Simulation summary

Crystal; Case; Theory; Remark; Result
N_O defect in amorphous InGaZnO4 with a low mass density of 4.75 g cm⁻³; at an O site with original In–O bond lengths of 2.11, 2.14 and 2.26 Å; DD-PBE0; "a learned potential made the glass; not checked against measurements, and a related check on crystals missed; one site in one model"; "reaction energy for filling the oxygen vacancy with ½N2 (charge state 0 → -1, Fermi level at the CBM, negative if favorable) 0.40 eV; reaction energy for filling the oxygen vacancy with ½N2 (charge state +2 → -1, Fermi level at the CBM, negative if favorable) -1.92 eV"
Cl on O's site in amorphous In-Ga-Zn oxide (In:Ga:Zn = 1:1:2); at an O site originally bonded to Ga at 1.90 Å, Zn at 2.08 Å, In at 2.09 Å, Zn at 2.25 Å; DD-PBE0; "a learned potential made the glass; not checked against measurements; one site in one model"; "reaction energy for filling the oxygen vacancy with ½Cl2 (charge state 0 → +1, Fermi level at the CBM, negative if favorable) -1.05 eV; reaction energy for filling the oxygen vacancy with ½Cl2 (charge state +2 → +1, Fermi level at the CBM, negative if favorable) -2.07 eV"
one N atom replacing one O atom in amorphous In-Ga oxide (In:Ga atomic ratio 1:2); O site with d(O–Ga) = 1.78 Å and d(O–In) = 2.05, 2.12 Å in the defect-free cell; HISS; "a learned potential made the glass; not checked against measurements, and a related check on crystals missed; one site in one model"; "reaction energy for filling the oxygen vacancy with ½N2 (charge state 0 → -1, Fermi level at the CBM, negative if favorable) 0.38 eV; reaction energy for filling the oxygen vacancy with ½N2 (charge state +2 → -1, Fermi level at the CBM, negative if favorable) -1.80 eV"
one N atom replacing one O atom in amorphous In-Ga-Zn oxide (In:Ga:Zn atomic ratio 3:2:1); at an O site originally bonded to Ga at 1.88 Å, Zn at 2.15 Å, In at 2.17 Å, Ga at 2.25 Å; DD-PBE0; "a learned potential made the glass; not checked against measurements, and a related check on crystals missed; one site in one model"; "reaction energy for filling the oxygen vacancy with ½N2 (charge state 0 → -1, Fermi level at the CBM, negative if favorable) -0.03 eV; reaction energy for filling the oxygen vacancy with ½N2 (charge state +2 → -1, Fermi level at the CBM, negative if favorable) -1.17 eV"
N on O's site in amorphous In-Zn oxide (In:Zn = 2:1); at an O site originally bonded to Zn at 1.90 Å, In at 2.05 Å, In at 2.08 Å; HISS; "a learned potential made the glass; not checked against measurements, and a related check on crystals missed; one site in one model; includes a lasting rearrangement of the glass"; "reaction energy for filling the oxygen vacancy with ½N2 (charge state 0 → -1, Fermi level at the CBM, negative if favorable) 0.52 eV; reaction energy for filling the oxygen vacancy with ½N2 (charge state +2 → -1, Fermi level at the CBM, negative if favorable) 0.35 eV"
one Cl atom replacing one O atom in amorphous In-Ga-Zn oxide (In:Ga:Zn atomic ratio 5:1:3); O site with Ga–O = 1.79 Å, Zn–O = 1.88 Å and In–O = 2.10 Å before defect formation; HISS; "a learned potential made the glass; not checked against measurements; one site in one model"; "reaction energy for filling the oxygen vacancy with ½Cl2 (charge state 0 → +1, Fermi level at the CBM, negative if favorable) -1.22 eV; reaction energy for filling the oxygen vacancy with ½Cl2 (charge state +2 → +1, Fermi level at the CBM, negative if favorable) -1.22 eV"
one F atom replacing one O atom in amorphous In-Ga-Zn oxide (In:Ga:Zn atomic ratio 3:1:1); O site originally coordinated by three Zn (1.96, 2.06, 2.14 Å) and one In (2.08 Å); HSE06 (relaxed in HSE06); "a learned potential made the glass; not checked against measurements; one site in one model"; "reaction energy for filling the oxygen vacancy with ½F2 (charge state 0 → +1, Fermi level at the CBM, negative if favorable) -4.36 eV; reaction energy for filling the oxygen vacancy with ½F2 (charge state +2 → +1, Fermi level at the CBM, negative if favorable) -4.35 eV"
one F atom replacing one O atom in amorphous In-Zn oxide (In:Zn atomic ratio 1:1); O site, original bond lengths Zn–O 1.95 Å, In–O 2.07 Å, Zn–O 2.08 Å, In–O 2.14 Å; r2SCAN meta-GGA; "a learned potential made the glass; not checked against measurements; one site in one model"; "reaction energy for filling the oxygen vacancy with ½F2 (charge state 0 → +1, Fermi level at the CBM, negative if favorable) -4.83 eV; reaction energy for filling the oxygen vacancy with ½F2 (charge state +2 → +1, Fermi level at the CBM, negative if favorable) -4.48 eV"
one N atom replacing one O atom in amorphous In-Zn oxide (In:Zn atomic ratio 1:3); at the oxygen position bound to zinc at 1.98, 2.03 and 2.04 Å and to indium at 2.06 Å before defect formation; HSE06 hybrid DFT; "a learned potential made the glass; not checked against measurements, and a related check on crystals missed; one site in one model"; "reaction energy for filling the oxygen vacancy with ½N2 (charge state 0 → -1, Fermi level at the CBM, negative if favorable) 1.17 eV; reaction energy for filling the oxygen vacancy with ½N2 (charge state +2 → -1, Fermi level at the CBM, negative if favorable) 1.81 eV"
one Cl atom replacing one O atom in amorphous In-Ga-Zn oxide (In:Ga:Zn atomic ratio 2:1:1); site: O, original bonds: O–Ga 1.83 Å, O–Ga 1.84 Å, O–Zn 2.03 Å; r2SCAN meta-GGA; "a learned potential made the glass; not checked against measurements; one site in one model"; "reaction energy for filling the oxygen vacancy with ½Cl2 (charge state 0 → +1, Fermi level at the CBM, negative if favorable) -1.88 eV; reaction energy for filling the oxygen vacancy with ½Cl2 (charge state +2 → +1, Fermi level at the CBM, negative if favorable) -0.71 eV"
one N atom replacing one O atom in amorphous In-Ga-Zn oxide (In:Ga:Zn atomic ratio 2:1:2); O site with d(O–Zn) = 1.98 Å and d(O–In) = 2.08, 2.09 Å in the defect-free cell; DD-PBE0; "a learned potential made the glass; not checked against measurements, and a related check on crystals missed; one site in one model"; "reaction energy for filling the oxygen vacancy with ½N2 (charge state 0 → -1, Fermi level at the CBM, negative if favorable) 0.46 eV; reaction energy for filling the oxygen vacancy with ½N2 (charge state +2 → -1, Fermi level at the CBM, negative if favorable) -0.07 eV"
F on O's site in amorphous In-Ga-Zn oxide (In:Ga:Zn = 1:1:4); at an O site originally bonded to Zn at 1.97 Å, Zn at 1.97 Å, In at 2.08 Å, In at 2.48 Å; HISS; "a learned potential made the glass; not checked against measurements; one site in one model"; "reaction energy for filling the oxygen vacancy with ½F2 (charge state 0 → +1, Fermi level at the CBM, negative if favorable) -4.04 eV; reaction energy for filling the oxygen vacancy with ½F2 (charge state +2 → +1, Fermi level at the CBM, negative if favorable) -5.02 eV"
one Cl atom replacing one O atom in amorphous Ga-Zn oxide (Ga:Zn atomic ratio 1:1); O site with d(O–Ga) = 1.79 Å and d(O–Zn) = 1.90, 1.95 Å in the defect-free cell; HSE06 (relaxed in HSE06); "a learned potential made the glass; not checked against measurements; one site in one model"; "reaction energy for filling the oxygen vacancy with ½Cl2 (charge state 0 → +1, Fermi level at the CBM, negative if favorable) -1.14 eV; reaction energy for filling the oxygen vacancy with ½Cl2 (charge state +2 → +1, Fermi level at the CBM, negative if favorable) -2.98 eV"
one Cl atom replacing one O atom in amorphous In-Ga oxide (In:Ga atomic ratio 1:5); O site originally coordinated by four Ga atoms at 1.89, 1.93, 2.06 and 2.28 Å; HISS; "a learned potential made the glass; not checked against measurements; one site in one model; includes a lasting rearrangement of the glass; a lower form of another sort isn't counted"; "reaction energy for filling the oxygen vacancy with ½Cl2 (charge state 0 → +1, Fermi level at the CBM, negative if favorable) -1.90 eV; reaction energy for filling the oxygen vacancy with ½Cl2 (charge state +2 → +1, Fermi level at the CBM, negative if favorable) -2.11 eV"
F on O's site in amorphous In-Ga oxide (In:Ga = 3:1); at an O site originally bonded to Ga at 1.84 Å, Ga at 1.88 Å, In at 2.18 Å; r2SCAN meta-GGA; "a learned potential made the glass; not checked against measurements; one site in one model"; "reaction energy for filling the oxygen vacancy with ½F2 (charge state 0 → +1, Fermi level at the CBM, negative if favorable) -4.74 eV; reaction energy for filling the oxygen vacancy with ½F2 (charge state +2 → +1, Fermi level at the CBM, negative if favorable) -4.32 eV"
one N atom replacing one O atom in amorphous In-Ga-Zn oxide (In:Ga:Zn atomic ratio 1:3:2); O site coordinated by one Ga (1.79 Å), two Zn (1.94, 2.10 Å) and one In (2.41 Å) in the pristine host; HISS; "a learned potential made the glass; not checked against measurements, and a related check on crystals missed; one site in one model"; "reaction energy for filling the oxygen vacancy with ½N2 (charge state 0 → -1, Fermi level at the CBM, negative if favorable) 0.53 eV; reaction energy for filling the oxygen vacancy with ½N2 (charge state +2 → -1, Fermi level at the CBM, negative if favorable) -1.80 eV"
one F atom replacing one O atom in amorphous In-Ga-Zn oxide (In:Ga:Zn atomic ratio 2:1:3); O site with d(O–Ga) = 1.78 Å and d(O–Zn) = 1.88, 1.97 Å in the defect-free cell; HSE06 (relaxed in HSE06); "a learned potential made the glass; not checked against measurements; one site in one model"; "reaction energy for filling the oxygen vacancy with ½F2 (charge state 0 → +1, Fermi level at the CBM, negative if favorable) -4.19 eV; reaction energy for filling the oxygen vacancy with ½F2 (charge state +2 → +1, Fermi level at the CBM, negative if favorable) -4.54 eV"
one N atom replacing one O atom in amorphous In-Zn oxide (In:Zn atomic ratio 1:5); site mean; r2SCAN meta-GGA; "a learned potential made the glass; not checked against measurements, and a related check on crystals missed; the sites that gave a value needn't be typical"; "reaction energy for filling the oxygen vacancy with ½N2 (charge state 0 → -1, Fermi level at the CBM, negative if favorable) 0.63 eV; reaction energy for filling the oxygen vacancy with ½N2 (charge state +2 → -1, Fermi level at the CBM, negative if favorable) 1.37 eV"
one N atom replacing one O atom in amorphous Ga-Zn oxide (Ga:Zn atomic ratio 2:1); site: O, original bonds: O–Ga 1.83 Å, O–Ga 1.94 Å, O–Zn 2.09 Å; r2SCAN meta-GGA; "a learned potential made the glass; not checked against measurements, and a related check on crystals missed; one site in one model"; "reaction energy for filling the oxygen vacancy with ½N2 (charge state 0 → -1, Fermi level at the CBM, negative if favorable) -0.13 eV; reaction energy for filling the oxygen vacancy with ½N2 (charge state +2 → -1, Fermi level at the CBM, negative if favorable) -0.91 eV"